Formula	Space group	Method	Density of states within about 0.4 eV of the Fermi level [states/eV per atom]	Spin polarisation near the Fermi level [%]	Largest spin moment on one atom [μB]
Fe4CoGa2	R-3m	DFT (PBEsol)	0.883	-5.39	2.172